* intermediate of the gas-phase protolysis TaI5 + HN(CH3)2 → Ta(N(CH3)2)I4 + HI, spin multiplicity 1, reacting bonds limited to the existing H-N and the new Ta-N: ωB97X-D3(BJ) Ta–I distance (bond broken in the reaction) 4.42 Å, Mayer bond order of the Ta–I bond broken in the reaction 0.10, H–N distance (bond broken in the reaction) 1.08 Å, Mayer bond order of the H–N bond broken in the reaction 0.70, r_Ta–N (bond formed during the reaction) 2.22 Å, Mayer bond order of the Ta–N bond formed in the reaction 0.63